DFT results

Formula	Space group	System	Theory	Result
GeSe$_{2}$Sn	-	atomically thin sheet	HSEsol	electron affinity 3.9 eV
titanium niobium aluminum carbide (TiNb$_{3}$Al$_{2}$C$_{2}$)	No. 156	+2.4% biaxial strain parallel to (0001)	r2SCAN meta-GGA	calculated band gap 0.0 eV